DFT results

According to DFT (r2SCAN), triclinic C1 S2 Sc4 Se1 (P-1, no. 2) ((001) in-plane biaxial strain of -2.4%) has a lattice parameter along the a axis of 7.008 Å, a unit-cell parameter b of 7.091 Å, a unit-cell parameter c of 7.346 Å, a volumetric mass density of 4.193 g cm⁻³, an avg. NN distance rNN of 2.435 Å and a shortest C nearest-neighbour distance of 2.296 Å.

At the DFT-PBEsol level, tetragonal Ag5 Al2 (I4/mmm, no. 139) (under 7.5 GPa) shows an atomic volume of 15 A^3/atom.

According to DFT-PBEsol, anti-ThCr2Si2-type Gd2BiO2 ((001) plane strained biaxially by +2%, remaining dimensions unchanged) has an avg. NN distance rNN of 2.529 Å, a shortest O nearest-neighbour distance of 2.262 Å and a longest center-to-vertex distance in the O coordination polyhedron of 2.262 Å.

At the DFT (r2SCAN) level, CsNa5As2 (Immm) (remark: doubtful) shows a hole effective mass (harmonic mean over directions) of 0.258 m₀.

At the v2-sregTM level, tetragonal Ba2 Ga1 Mg4 Sn3 (P-4m2, no. 115) (+1% uniaxial strain parallel to [001]) shows an average DOS within approximately ±0.2 eV of the Fermi level of 0.375 states/eV per atom.

According to DFT (r2SCAN), double perovskite Sr2YTaO6 (under 12 GPa) (remark: doubtful) has a hole effective mass (harmonic mean over directions) of 3.211 m₀.

At the GAM level, orthorhombic Cu1 Ta9 (Cmmm, no. 65) shows an atomic volume of 18 A^3/atom.

At the GW (G0W0 from r²SCAN) level, rhombohedral Pb4 Se5 Sn1 (R-3m, no. 166) (under 3 GPa) shows a computed band gap Eg of 0.2 eV.

According to rev-vdW-DF2, CSe2 (P42/mnm) (at 4.5 GPa) has an electron effective mass of 0.52 m₀.

According to hybrid DFT (HSE06), rhombohedral Ag3 Cs2 Fr1 Sb2 (R-3m, no. 166) has a computed lowest direct band-gap energy E_dir of 1.906 eV.

At the mBEEF level, MgSc4Al5 (P4/mmm) (+3% biaxial strain in the (001) plane, other dimensions held) shows an average DOS within approximately ±0.2 eV of the Fermi level of 0.517 states/eV per atom.

According to revTPSS, MgCd2Hg2S5 (R3m) (at 6 GPa) has a hole effective mass (harmonic mean over directions) of 0.266 m₀.

According to SevenNet-l3i5 (machine-learned potential), hexagonal Ga1 Ni1 Sc1 (P-62m, no. 189) (remark: without LO-TO splitting) has a highest-frequency Γ mode without LO–TO splitting of 236 cm⁻¹.

According to DFT (r2SCAN), BaSiS3 (C2/m) (on the lattice of BaSiSe3) has a hole effective mass (harmonic mean over directions) of 1.781 m₀.

According to hybrid DFT (HSE06), MgCdBeSnS4 (I-4) has a computed lowest direct band-gap energy E_dir of 2.192 eV and a hole effective mass (harmonic mean over directions) of 0.446 m₀.

At the DFT (r2SCAN) level, GaAl4P5 (I-4m2) shows a computed band gap Eg of 1.9 eV.

According to WC, tetragonal Nb1 Ta1 Tl2 Zn4 (P4/mmm, no. 123) ((110) in-plane biaxial strain of +0.5%) has an average DOS within approximately ±0.4 eV of the Fermi level of 0.318 states/eV per atom.

According to DFT (r2SCAN), tetragonal Al1 B1 P1 Sb1 (P-4m2, no. 115) has a bulk modulus of 89 GPa.

According to PBEsol+DMFT, ilmenite NiTiO3 (R-3) (R-3 order with 25% unlike pairs) has a maximum dynamically screened moment of a d shell in the paramagnetic state of 1.845 μ_B and a largest instantaneous d-shell magnetic moment of 1.891 μ_B.

At the r²SCAN+D3(BJ) level, LiCoCl3 (Cmc21) shows a hole effective mass (harmonic mean over directions) of 3.585 m₀ and a maximum spin magnetic moment on a single atom of 2.577 μ_B.

According to DFT (r2SCAN), 33R-SiC (R3m, no. 160) has a lattice parameter along the a axis of 3.078 Å, a unit-cell parameter c of 83.07 Å, a volumetric mass density of 3.225 g cm⁻³, an avg. NN distance rNN of 1.884 Å, a shortest Si nearest-neighbour distance of 1.883 Å and a longest center-to-vertex distance in the Si coordination polyhedron of 1.893 Å. Measurements on it find a = 3.08, c = 83.1 Å (33R). Measurements on SiC (hexagonal, P63mc) find a density of 3.21 g/cm³ (293 K).

At the SevenNet-l3i5 (machine-learned potential) level, tetragonal Co1 Pd1 Ti6 (I4/mmm, no. 139) (remark: doubtful: it relaxed to a cell whose proportions differ from the given one's by over 8%) shows a lowest zone-center optical phonon frequency (negative if imaginary) of 61.18 cm⁻¹.

At the hybrid DFT (HSE06) level, orthorhombic Hf3 N8 Ta5 (Amm2, no. 38) shows an average DOS within approximately ±0.4 eV of the Fermi level of 0.264 states/eV per atom.

According to r²SCAN+rVV10, CaVS3 (Pnma) has an atomic volume of 19 A^3/atom.

At the DFT (r2SCAN) level, triclinic Cu2 S2 Se2 Sn1 Zn1 (P1, no. 1) (P1 configuration, 67% heteroatomic pairs) shows an energy relative to the C2 ordering of -3.181 meV per atom.

At the DFT (r2SCAN) level, tetragonal Re8 V1 (I4/mmm, no. 139) (remark: doubtful: it includes the strain energy of another functional's geometry) shows a formation energy from the elements of 0.1 eV per atom.

According to PET-OMat-S (machine-learned potential), cubic Fe1 Nb1 O6 Pb2 (Fm-3m, no. 225) (+1.6% uniaxial strain parallel to [110]) (remark: not the ground state) has an energy relative to the unstrained structure of 1.702 meV per atom and a σ (uniaxial, tension positive) of 2.939 GPa.

At the DFT-PBEsol level, trigonal C4 Si1 Ta2 Ti1 (P3m1, no. 156) (remark: without LO-TO splitting) shows a highest-frequency Γ mode without LO–TO splitting of 721 cm⁻¹.

At the DFT (LDA) level, tetragonal Cd1 Hf1 N2 (I41/amd, no. 141) shows an atomic volume of 12 A^3/atom.

At the M11 level, monoclinic F2 Mn1 S6 (C2/m, no. 12) ((010) plane strained biaxially by -3.6%, remaining dimensions unchanged) shows a computed band gap Eg of 7.0 eV.

At the DFT (r2SCAN) level, orthorhombic Mo5 Zr1 (Cmmm, no. 65) shows an atomic volume of 16 A^3/atom.

According to optB88-vdW, tetragonal Ge1 Hf1 Y1 (P4/nmm, no. 129) (remark: doubtful: it includes the strain energy of another functional's geometry) has a formation energy from the elements of -0.7 eV per atom.